DFT results

Calculations on Cd2SeTe (space group R3m) (+1.5% biaxial strain in the (0001) plane) with vdW-DF2 (remark: without LO-TO splitting) yield a highest phonon wavenumber at q = 0 (without LO–TO splitting) of 153 cm-1.

Calculations on TaTi3Si3Ge (space group Pm) (+2.4% [100]/[010] shear strain) with PBEsol yield a nearest-neighbor distance averaged over all atoms of 2.574 Å, a minimum first-shell distance around Ta of 2.576 Å and a largest Ta–ligand distance in the first coordination shell of 2.945 Å.